Computed values

rev-vdW-DF2 run on CH2NCCH adsorbed on the Al/Cu-terminated (101) surface of θ-CuAl2 finished: shortest interfacial C–Al bond, adsorbate C to surface Al = 2.05 angstrom, shortest interfacial C–Cu bond, adsorbate C to surface Cu = 2.25 angstrom, shortest interfacial N–Al bond, adsorbate N to surface Al = 2.15 angstrom, max. C-H bond length (adsorbate) = 1.10 angstrom, carbon–carbon bond length in the adsorbate = 1.32 angstrom, max. C-N bond length (adsorbate) = 1.47 angstrom